Calculated properties

[HISS] beta-Si3N4, P–P defect pair (P_Si–P_Si), spin-polarized, total moment 1 μB at charge state -1 and 0 μB at charge state -2 (remark: it has rearranged away from the named sites; one charge is never the lowest (negative U); such values missed their lab check): Eem for electron capture at q = -1 (vertical, if radiative) = 0.41 eV, vertical photoionisation energy for electron release from charge state -2 = 3.18 eV, Eem for hole capture at q = -2 (vertical, if radiative) = 3.44 eV, vertical excitation energy from the VBM to the defect level, initial charge state -1 = 6.22 eV
[a collision-limit estimate on ωB97M(2)//PBE0-D3(BJ)] the gas-phase reaction AlMeCl2(AsH3) → AlMeCl2 + AsH3 (remark: not checked against measurements; at the collision or kT/h limit): upper-bound log10 k(p→∞) at 300 °C, with k in s⁻¹ = 13.1
[HSE06 on r2SCAN geometries] amorphous Ga-Zn oxide (Ga:Zn = 1:5), O atom (bonded to 4 Zn; 2.65 Å from the defect) at interstitial H (charge +1; as a hydroxyl; nearest metals Zn at 2.4 Å, Zn at 2.5 Å, Zn at 2.5 Å, Zn at 2.6 Å and Zn at 2.8 Å) (remark: such values missed their lab check; a learned potential made the glass; includes a lasting rearrangement of the glass; the sign means little, as η is near 1): ¹⁷O NMR quadrupolar coupling parameter C_Q = 1.87 MHz
[r2SCAN meta-GGA] P21/c monoclinic phase of Hf0.5Zr0.5O2 with C dopants at 1.56% of anion sites and charge-neutralizing O vacancies at 1.56% of sites, fully relaxed Hf16Zr16CO62 supercell, one special quasi-random structure (remark: not checked against measurements): shortest pseudocubic lattice parameter = 5.143 Å, intermediate pseudo-cubic cell parameter = 5.202 Å, largest pseudocubic lattice parameter = 5.326 Å
[HSE06 hybrid DFT] interstitial hydrogen in amorphous indium tin oxide (In:Sn = 5:1), number of atoms: 155, sample index: 5, Fermi level: CBM, reference: ½H2 (remark: a learned potential made the glass; the activation energy is too high, to judge by measurements on In-Ga-Zn oxides): E_form,min + E_mig (long-range), charge +1 = -0.28 eV
[DD-PBE0 on HSE06 geometries] monoclinic HfO2, N–Sn defect pair (N_i–Sn_Hf), charge +2, spin 1/2, about C1 symmetry, nucleus: O with 4 Hf at 2.08 to 2.25 Å, 2.41 Å from the atom with the most spin: ¹⁷O isotropic hyperfine coupling constant = -11.8 MHz, axial component of the ¹⁷O hyperfine tensor, (A∥ − A_iso)/2 = -3.41 MHz, nuclear quadrupole coupling constant of ¹⁷O = -1.16 MHz, net spin within the atom's Voronoi cell = 0.018 electrons
[PBEsol on r2SCAN geometries] zirconium carbide (ZrC) (space group Fm-3m, no. 225), Zn substitutional on Zr, chemical potentials bounded by the elemental phases or spontaneous vacancy formation, competing compounds not considered (remark: not checked against measurements): heat of solution of bulk zinc at the Zr-rich limit = 5.69 eV, heat of solution of bulk zinc at the C-rich limit = 4.73 eV
[HSE06 on r2SCAN geometries] amorphous In-Ga oxide (In:Ga = 1:2), In atom (bonded to 6 O; 3.50 Å from the defect) at interstitial H (charge -1; as H on metal; nearest metals Ga at 1.6 Å, In at 2.5 Å, Ga at 2.7 Å, Ga at 2.8 Å and In at 3.5 Å) (remark: such values missed their lab check, which had only other elements; a learned potential made the glass; usually not the lowest form at this charge; includes a lasting rearrangement of the glass): ¹¹⁵In quadrupole coupling C_Q (eQV_zz/h) = -138 MHz
[rev-vdW-DF2//r2SCAN+rVV10] germanium (100)-(2×1) surface whose dimers each carry one OH and one H, with OH always on the same side of the row, etch step (*Ge)2(*GeH)Ge(OH) + HBr(g) → (*Ge)2(*GeH)GeBr + H2O(g) (HBr replacing OH), Ge with initial-state bonds to O at 1.80 Å and to Ge at 2.44, 2.45 and 2.52 Å, 1.80 Å bond cleaving, in a 1.28 nm² cell (remark: not checked against measurements): reaction energy ΔEr (free reactants → free products) = -0.84 eV, energy of the adsorbed products relative to the separated reactants = -1.41 eV, energy required to desorb the volatile reaction product = 0.57 eV
[HSE06 hybrid DFT] MgZn3Se4 (space group P-43m), interstitial Co, an ordered alloy (remark: a lower state may be missing; a further charge may be stable; this method missed its lab check): most positive thermodynamically stable charge state = 2 e, lowest stable net charge = 0.00 e
[detailed balance with unit sticking on rev-vdW-DF2] cyclo[C(CH3)(SiI3)CHCHCHCH] adsorbed on Si-terminated ZrSi2(021) (axes c < a < b) (remark: this method missed its lab check on binding energies): common logarithm of the desorption rate coefficient k_des in s⁻¹ at 200 °C = 6.7, common logarithm of the desorption rate coefficient k_des in s⁻¹ at 300 °C = 9.0, common logarithm of the desorption rate coefficient k_des in s⁻¹ at 400 °C = 10.6
[DFT (PBEsol)] Ga- and F-doped o-Hf0.5Zr0.5O2 (Pca2₁), Ga on 3.12% of cation sites and F on 1.56% of anion sites, stress-free, one Zr16Hf15GaO63F SQS, monodomain, 1 = long axis, 3 = polarization direction with fluorite as the nonpolar reference (remark: not checked against measurements): piezoelectric coefficient d33 = -2.2 pm/V, piezoelectric coefficient d31 = -3.4 pm/V, piezoelectric coefficient d32 = -2.3 pm/V, piezoelectric coefficient d15 = -4.1 pm/V, piezoelectric coefficient d24 = 9.0 pm/V, effective d33,f of a film clamped by its substrate, along c = -3.97 pm/V
[PBEsol on HSE06 geometries] HfZrO4 (space group Pc), Rh on Hf's site, polar orthorhombic phase, Hf and Zr in alternate (001) planes, charge +1, spin 1, about C1 symmetry, nucleus: Hf with 7 O at 2.02 to 2.40 Å, 3.43 Å from the atom with the most spin (remark: hardly checked against measurements for such a metal; the isotropic part lacks core polarization): isotropic hyperfine coupling constant of ¹⁷⁷Hf = 3.63 MHz, dipolar ¹⁷⁷Hf hyperfine coupling constant T (A∥ = a_iso + 2T) = 0.69 MHz
[HSE06 on r2SCAN geometries] amorphous GaZnO_x (Ga/Zn = 2/1), Ga atom (bonded to 4 O; 3.65 Å from the defect) at an O vacancy (charge 0; the missing O was bonded to 2 Ga and 1 Zn; nearest metals Ga at 1.4 Å, Ga at 1.6 Å, Zn at 2.4 Å, Ga at 3.1 Å and Ga at 3.3 Å) (remark: such values missed their lab check; a learned potential made the glass): nuclear quadrupole coupling constant C_Q of ⁷¹Ga = 14.4 MHz
[r2SCAN on r2SCAN+rVV10 geometries] hydroxylated m-ZrO2(-111) at a bridging OH coverage of 4.5 nm⁻², surface O atom (bonded to H and 2 Zr; donating an H bond to O; 0.3 Å below the adsorbate-free surface's top heavy atom) beside intact adsorbed SiMe3(OEt), θ = 0.75 nm⁻² (remark: a bond of the surface opens): net Bader charge of the oxygen atom in the ground state = -1.32 e, q_Bader(O) with the core hole (hole charge included) = -0.84 e
[harmonic transition-state theory on rev-vdW-DF2] reaction cyclo[CH2CH2CH2CH2CH]* → cyclo[CH2CH2CH2CHCH]* + H* on Al-terminated NiAl(100) (remark: this method missed its lab check on barriers): base-10 logarithm of the forward reaction rate constant in s⁻¹ at 200 °C = 4.4, base-10 logarithm of the forward reaction rate constant in s⁻¹ at 300 °C = 5.9, base-10 logarithm of the forward reaction rate constant in s⁻¹ at 400 °C = 7.0, 300 °C reverse rate constant per site at unit coverages, log10(k/s⁻¹) = 1.1
[PBEsol ΔSCF on r2SCAN+rVV10 geometries] InGaZnO4 (amorphous, 6.9 surface OH per nm²), C atom (in C6H19N3OTa; bonded to 3 H and N; one of 6 alike) of the adsorbed product of the step O-Ta(NMe2)4* + H2O → O-Ta(NMe2)3(OH)* + HNMe2 (earlier: Ta(NMe2)5 binds at O-H and loses NMe2 as HNMe2), θ = 0.86 nm⁻² (remark: not checked against measurements; one small patch, and a learned potential made the glass; the surface is metastable, as it has a lower form; the product may have lower forms): ΔEb C 1s relative to C bonded to 3 H and N in PDMAT vapor = -0.57 eV
[LAK on r2SCAN geometries] amorphous 2:3:1 indium-gallium-zinc oxide, O atom (bonded to 2 In and 2 Ga; 3.38 Å from the defect) at interstitial H (charge +1; as a hydroxyl; nearest metals Ga at 2.6 Å, Ga at 2.6 Å, In at 2.7 Å, Zn at 2.8 Å and Ga at 2.8 Å) (remark: such values missed their lab check; a learned potential made the glass; includes a lasting rearrangement of the glass): ¹⁷O NMR quadrupolar coupling parameter C_Q = -3.69 MHz
[r2SCAN meta-GGA] C (space group Fd-3m), Be on C's site next to O on C's site, net spin 0 μB at charge 0 and 1 μB at charge -1 (remark: such values missed their lab check): energy released on relaxing charge state 0 from the equilibrium geometry of charge state -1 to its own = 0.61 eV, Huang–Rhys factor in charge state 0, starting from the geometry of charge state -1 = 9.8, effective phonon energy at charge 0, 0/-1 configuration coordinate = 62 meV, energy released on relaxing charge state -1 from the equilibrium geometry of charge state 0 to its own = 1.12 eV, Huang–Rhys factor in charge state -1, starting from the geometry of charge state 0 = 14, effective phonon energy at charge -1, 0/-1 configuration coordinate = 82 meV
[r2SCAN ΔSCF] amorphous 3:2:1 indium-gallium-zinc oxide, O atom (neighbours Ga at 2.08 Å (which has 4 O), In at 2.09 Å (5 O), In at 2.14 Å (5 O), In at 2.50 Å (6 O); 2.47 Å from the defect) at an O vacancy (charge +2; the missing O was bonded to 1 In, 1 Ga and 1 Zn; nearest metals Ga at 2.2 Å, In at 2.5 Å, Zn at 2.6 Å, In at 3.1 Å and Ga at 3.5 Å) (remark: not checked against measurements; a learned potential made the glass; without the cell's charged background, about 0.2 eV higher per unit of positive charge): O 1s binding energy relative to the average for oxygen in the defect-free film = 0.71 eV
[rev-vdW-DF2//r2SCAN+rVV10] clean tungsten (110) surface, reaction Cl* + SiH3* → SiH3Cl (ligand's removal by a reducing agent's fragment; following SiH3Cl → SiH3* + Cl*; the grafted Si is bonded to three W of the surface), lateral cell area of 1.13 nm² (remark: not checked against measurements): energy change of reaction, final state = separated products = 3.55 eV
[HSE06 hybrid DFT] an N vacancy with added O near the interface of Si3N4 on Si(001), 2.1 Å into the amorphous Si3N4 from interface 1 (remark: one site in one model): total spin moment in charge state +1 = 0.00 μB, d(O–Si), shortest bond of the O atom, q = +1 = 1.730 Å, intrinsic atomic orbital charge, O atom, q = +1 = -0.83 e
[r2SCAN+rVV10] amorphous SiOCN with 11% H (modelled as Si40O40N18C10H14), reaction Si-O + HCl → Si-Cl + H-O of one molecule with one Si-O bond, mean over 3 typical bonds (remark: barely checked against measurements; the glass is a bond-switching model; probably about 0.2 eV too low, to judge by coupled cluster on molecules; many such bonds gave no path; at some sites the attacked bond doesn't fully break; at some sites a higher saddle may lie on the way): barrier height ΔE‡ relative to the infinitely separated molecule and glass = 1.81 eV, activation energy relative to the molecule's lowest-energy state next to the bond = 1.99 eV
[PBEsol at r2SCAN's lattice] zinc-blende GaP (space group F-43m), Cd on Ga's site next to N on P's site, charge -1, C3v symmetry, local vibrational mode: the highest of 2, 2-fold degenerate: vibrational wavenumber in the harmonic approximation using a cell with 64 sites and a single k point = 530 cm-1
[RPBE-D3//r2SCAN+rVV10] CoCp2 adsorbed on fluorinated rutile TiO2(110), with 5.2 terminal F and 5.2 bridging F per nm², undissociated, 0.87 molecules/nm² (remark: not checked against measurements; a self-trapped state could be lower; the gap nearly closes, so it's sensitive to the cell and method; depends on the slab's thickness; the surface is metastable, as it has a lower form): adsorption energy (negative if bound) = -2.75 eV
[HSE06 on r2SCAN geometries] In2O3 (cubic, Ia-3) with a substitutional Se content of 9.5×10²⁰/cm³ (3.12% of In lattice sites), charge-neutral periodic doping, site bonded to 6 oxygen atoms, cell fixed to the undoped r2SCAN lattice, dopant site symmetry 1, no spin-orbit interaction (remark: not checked against measurements; another form is close in energy, and other methods may prefer it): electron Fermi energy (EF − Ec) from the unperturbed host band structure at the same carrier concentration = 1.201 eV, D(EF) for rigid bands of the pure host at matched electron density = 1.5e+21 per eV per cm³
[ωB97M-V/SMD//B3LYP-D4] cleavage of Ge–O in Ge(GeH3)(OH)2–OGeH3 by HF2⁻ (aq.), native Ge oxide cluster model, 3 additional explicit water molecules, 1 M etchant, associative mechanism (remark: this method missed its lab check): Gibbs energy of activation at 25 °C taken as the largest increase from the reactants or any preceding minimum = 41.0 kJ/mol, log10 of the Eyring rate constant per bond (s⁻¹) at 25 °C and 1 M etchant = 5.6, Eyring log(k2/M⁻¹ s⁻¹) per bond at 25 °C and infinite dilution = 5.6
[optB88-vdW//rev-vdW-DF2] the reaction Al(C2H5)3(g) + 12 Ti(CH3)Cl3(g) → Ti3Al(s) + 9 TiCl4(g) + 9 C2H2(g) + 33/2 H2(g) (remark: this method missed its lab check, putting depositions too far uphill): ΔE_rxn (electronic) = 27.03 eV, free energy change of the reaction at 200 °C, 1 bar of each gas = 12.03 eV, free energy change of the reaction at 300 °C, 1 bar of each gas = 9.58 eV, free energy change of the reaction at 400 °C, 1 bar of each gas = 7.10 eV
[r2SCAN meta-GGA] titanium silicide (TiSi) (space group Pnma, no. 62), vacancy-mediated Re diffusion, on the Ti site, paired with a V_Ti, axes b < c < a (remark: not checked against measurements): solute–vacancy binding energy (positive = attractive) = 0.47 eV
[rev-vdW-DF2] decomposition of surface-bound N2O to surface-bound N2 and O on Ru(0001) with 9.8 coadsorbed CO per nm², lateral cell area: 1.02 nm² (remark: not checked against measurements): ΔE_rxn (species adsorbed separately) = -2.71 eV
[G0W0@ωB97X-D3(BJ)//ωB97X-D3(BJ)] gaseous PdCp(NH2), name: amido(cyclopentadienyl)palladium (remark: not checked against measurements): electron binding energy of occupied level 7, numbered downward from the highest with degenerate levels taken together = 10.7 eV, electron binding energy of occupied level 8, numbered downward from the highest with degenerate levels taken together = 12.8 eV, electron binding energy of occupied level 9, numbered downward from the highest with degenerate levels taken together = 13.3 eV, electron binding energy of occupied level 10, numbered downward from the highest with degenerate levels taken together = 13.7 eV, electron binding energy of occupied level 11, numbered downward from the highest with degenerate levels taken together = 13.8 eV, electron binding energy of occupied level 12, numbered downward from the highest with degenerate levels taken together = 14.3 eV
[ωB97M-V/SMD//B3LYP-D4 with no outer waters] [WOF2(OH)2]- in aqueous media, distorted trigonal bipyramidal, doublet: IAO charge on W = 2.00 e, IAO charge per coordinated F (avg.) = -0.62 e, IAO charge on the oxo ligand = -0.76 e, mean IAO partial charge on the OH ligands = -0.50 e, maximum hydrogen IAO charge = 0.393 e, electron spin population at the tungsten centre = 0.94